Computed values

Within LAK on r2SCAN geometries, an O vacancy holding one H (charge 0; as H on metal; the missing O was bonded to 1 In and 2 Ga; nearest metals Ga at 1.8 Å, Ga at 2.3 Å, Ga at 3.1 Å, In at 3.4 Å and Ga at 3.5 Å) in amorphous In-Ga-Zn oxide (In:Ga:Zn = 1:2:1) (remark: not checked against measurements; a learned potential made the glass; this form is never the stable one in HSE06) is found to have a second-moment width √M_2 of the full In, Ga and H ESR hyperfine envelope of 165.8 mT, an RMS field spread σ_B of the whole In, Ga and H EPR hyperfine pattern about its center of gravity (largest single-nucleus contribution excluded) of 4.9 mT and a participation ratio (PR) of the spin density as a fraction of a roughly 170-atom cell of 0.019. An O vacancy holding one H (charge 0; as H on metal; the missing O was bonded to 2 In and 2 Zn; nearest metals In at 2.0 Å, Zn at 2.1 Å, Zn at 2.3 Å, In at 2.6 Å and Zn at 2.7 Å) in amorphous In-Zn oxide (In:Zn = 1:3) was studied in LAK on r2SCAN geometries (remark: not checked against measurements; a learned potential made the glass; it may ionize in a larger cell; this form is never the stable one in HSE06), where its second-moment width √M_2 of the full In, Ga and H ESR hyperfine envelope equals 103.8 mT, its RMS field spread σ_B of the whole In, Ga and H EPR hyperfine pattern about its center of gravity (largest single-nucleus contribution excluded) equals 10.6 mT and its participation ratio (PR) of the spin density as a fraction of a roughly 150-atom cell equals 0.081.